Calculated properties

| formula | system | method | remark | Rh 3d5/2 BE (vs. E_F, one-point calibration to experiment) [eV] | Rh 3d5/2 CLS relative to the substrate component [eV] |
|---|---|---|---|---|---|
| bare Rh(111) | surface Rh atom (bonded to H and 9 Rh; level with the adsorbate-free surface's top heavy atom; one of 2 alike) beside reacted SiHCl3 (split into Cl2Si (on Rh), H (on Rh) and Cl (on Rh)), coverage 1.01 per nm² | RPBE ΔSCF on r2SCAN+rVV10 geometries | its lab check passed, but had no case like this; other products may be lower | 306.73 | -0.49 |